DFT results

KSn<sub>3</sub>P<sub>3</sub> (space group Pnma, #62) by GGA-PBE → longest distance from K to its first shell of neighbours 3.450 Å
K<sub>2</sub>Si<sub>4</sub>O<sub>9</sub> (potassium tetrasilicate) (space group P-1, #2), -2.4% uniaxial deformation along [100] by GGA-PBEsol → longest distance from K to its first shell of neighbours 3.084 Å, mean transverse strain 0.176 %
K4P3Br3 (space group Cm), at 4.5 GPa by GGA-PBE (remark: doubtful) → longest distance from K to its first shell of neighbours 3.738 Å
K2TaNbO6 (space group Pm), -1.5% biaxial strain in the (001) plane by GGA-PBEsol → longest distance from K to its first shell of neighbours 2.932 Å, strain normal to the (001) plane 1.721 %
KFeSe<sub>2</sub> (space group C2/c, #15), (001) plane strained biaxially by -3% by GGA-PBE (remark: not the ground state) → longest distance from K to its first shell of neighbours 3.504 Å, strain normal to the (001) plane 1.389 %
KAuO<sub>2</sub> (potassium aurate) (space group Cmcm, #63), -1% uniaxial deformation along [001] by GGA-PBE → longest distance from K to its first shell of neighbours 2.909 Å, mean transverse strain 0.292 %
KAgAlF<sub>5</sub> (space group Pmmm, #47) by GGA-PBEsol → longest distance from K to its first shell of neighbours 2.982 Å
K<sub>4</sub>Cl<sub>3</sub>Br (space group Pmmm, #47), (010) plane strained biaxially by -2.4% by LDA → longest distance from K to its first shell of neighbours 3.743 Å, strain normal to the (010) plane 1.823 %
K<sub>5</sub>RbS<sub>6</sub> (space group Amm2, #38), (100) plane strained biaxially by -4.5% by GGA-PBE → longest distance from K to its first shell of neighbours 3.311 Å, strain normal to the (100) plane 4.445 %
K<sub>2</sub>S<sub>3</sub> (potassium trisulfide) (space group Cmc2<sub>1</sub>, #36) by GGA-PBEsol → longest distance from K to its first shell of neighbours 3.576 Å
K<sub>2</sub>Hf<sub>2</sub>O<sub>5</sub> (space group Pnna, #52), (001) plane strained biaxially by -1.5% by GGA-PBEsol → longest distance from K to its first shell of neighbours 2.681 Å, strain normal to the (001) plane 1.618 %
KScTi<sub>2</sub>O<sub>6</sub> (space group Pmm2, #25), P = 10 GPa by GGA-PBEsol → longest distance from K to its first shell of neighbours 3.097 Å, change in volume -7.327 %